Simulation summary

1. PdGeSe3 in C2/m: r²SCAN+rVV10 hole mass (harmonic mean over directions) 1.104 m_e, median energy of the optical transitions 3.475 eV
2. Hg2U in P6/mmm, (11-20) surface, t_film = 12.7 Å: PBEsol theoretical band gap 0.00 eV
3. LiAuP2 in C2/m, (010) surface, 14.5 Å film: r2SCAN mean distance to the nearest neighbour 2.313 Å, distance between the film's outermost nuclei 13.54 Å, shortest distance between two atoms 2.139 Å
4. Ir2BaAs2 in I4/mmm, (100) surface, t_film = 8.1 Å: optB88-vdW density of states within about 0.2 eV of the Fermi level 0.306 states/eV per atom
5. Ge7Si9 in Cm, P_Si (site 7 of 9), 11.1% P substitution: HSE06 theoretical widest gap near the Fermi level 0.495 eV, theoretical gap between filled and empty levels 0.000 eV
6. Ca2LaFeO6 in R-3, Co substituting for Fe, 1 in 4: B3LYP (remark: not the ground state) theoretical gap between filled and empty levels 1.995 eV, net spin moment of the cell 11 μB, largest spin moment on one atom 2.710 μB
7. arsenopyrite-type rhodium diantimonide, (001) surface, t_film = 9.0 Å: PET-OMat-S+D3(BJ) (machine-learned potential) surface energy 1.24 J/m²
8. Au2Sr2PAs in P-6m2: MACE-MPA-0 (machine-learned potential) bulk modulus 56 GPa
9. CoCuCsS2 in I-4m2, (100) surface, t_film = 7.7 Å: r2SCAN density of states within about 0.2 eV of the Fermi level 0.297 states/eV per atom, largest spin moment on one atom 2.261 μB
10. B2 PdAl in Pm-3m, Ga substituting for Pd, 6.25% Ga: r2SCAN lattice constant a 3.057 Å, mean distance from the doped site to its 8 nearest neighbours 2.707 Å, change in volume per atom 0.524 %
11. stannite copper cadmium germanium selenide, Cr_Ge, site fraction 1/5: MS0 net spin moment of the cell 2 μB, largest spin moment on one atom 2.675 μB
12. MnHf3N in Cmcm: HISS theoretical band gap 0.00 eV
13. Be2Y2SiO7 in P-421m: r2SCAN formation energy -3.45 eV per atom
14. Au4Pd4Hf in I4/mmm, (001) surface, t_film = 5.8 Å: BEEF-vdW work function 4.98 eV
15. InZnPt in F-43m, (110) surface, t_film = 4.3 Å: TM (remark: doubtful: it includes the strain energy of another functional's geometry) surface energy 1.14 J/m²
16. theta-tantalum nitride, Pd_Ta, site fraction 1/18: r2SCAN substitution energy 4.28 eV
17. monoclinic zirconium dioxide in P2_1/c, (110) surface, t_film = 3.6 Å: HSE06 surface energy 1.08 J/m² [experiment: ZrO2 (monoclinic, P21/c): mean surface energy = 3.4 J/m² (surface enthalpy, anhydrous surface, averaged over facets, calorimetry on nanoparticles)]
18. TaSnS2Se2 in P-3m1, N substituting for S, 1 in 8: PBEsol density of states within about 0.4 eV of the Fermi level 0.389 states/eV per atom
19. silicon in C2/m, (100) surface, 12.0 Å thick hydrogen-passivated film: HISS ionization potential 5.31 eV
20. RhIr3La2Si4 in C222: r2SCAN density of states within about 0.4 eV of the Fermi level 0.382 states/eV per atom
21. CrV3Zr2 in R-3m, Na_Zr, site fraction 1/8: PET-MAD-S 1.6 (machine-learned potential) substitution energy 3.57 eV
22. Zn2Rh2Ba in I4/mmm, (100) surface, t_film = 4.5 Å: vdW-DF3-opt2 (remark: doubtful: it includes the strain energy of another functional's geometry) surface energy 1.04 J/m²
23. Mg2PdZn5 in I4/mmm, Cu substituting for Mg, 1 in 8: HSE06 (remark: doubtful: the k-mesh, or the interpolation on it, may be too coarse) substitution energy 0.04 eV
24. CsNaSb in I4/mmm, (100) surface, 5.5 Å film: r²SCAN+rVV10 work function 1.69 eV